Simulation summary

Compound & Symmetry & experiment & Functional & Result \\
\hline
MgZn3Se2STe & Pm & - & r2SCAN & density 4.617 g/cm³; mean distance to the nearest neighbour 2.441 Å; lattice constant a 7.074 Å; lattice constant b 4.085 Å; lattice constant c 7.094 Å; β of the conventional cell 109.3 ° \\
NaCl-type GaP & - & GaP (F-43m): density 4.13 g/cm³ (theoretical density) & r2SCAN & density 4.998 g/cm³; mean distance to the nearest neighbour 2.558 Å; lattice constant a 5.115 Å; mean distance from the Ga site to its 6 nearest neighbours 2.558 Å \\
Li$_{2}$ZnThTe$_{4}$ & P2/m & - & r2SCAN & density 5.994 g/cm³; mean distance to the nearest neighbour 2.929 Å; lattice constant a 7.506 Å; lattice constant b 4.287 Å; lattice constant c 7.518 Å; β of the conventional cell 109.8 ° \\
Ir$_{2}$Rh & Immm & - & r2SCAN & density 19.24 g/cm³; mean distance to the nearest neighbour 2.692 Å; lattice constant a 2.708 Å; lattice constant b 3.829 Å; lattice constant c 8.113 Å; mean distance from the Rh site to its 12 nearest neighbours 2.709 Å \\
Al$_{2}$PtPd & P4/mmm & - & PBEsol & density 10.39 g/cm³; mean distance to the nearest neighbour 2.642 Å; lattice constant a 3.065 Å; lattice constant c 6.047 Å; mean distance from the Al site to its 12 nearest neighbours 2.777 Å \\
SrLi$_{2}$GeS$_{2}$Se$_{2}$ & C2 & - & r2SCAN & density 3.625 g/cm³; mean distance to the nearest neighbour 2.426 Å; lattice constant a 10.38 Å; lattice constant b 6.728 Å; lattice constant c 6.731 Å; β of the conventional cell 129.4 ° \\
RhSi2 & Fm-3m & - & r2SCAN & density 5.881 g/cm³; mean distance to the nearest neighbour 2.443 Å; lattice constant a 5.643 Å; mean distance from the Rh site to its 8 nearest neighbours 2.443 Å \\
CsLaTe2 & R3m & - & r2SCAN & density 4.963 g/cm³; mean distance to the nearest neighbour 3.408 Å; lattice constant a 4.746 Å; lattice constant c 27.12 Å; mean distance from the La site to its 6 nearest neighbours 3.263 Å \\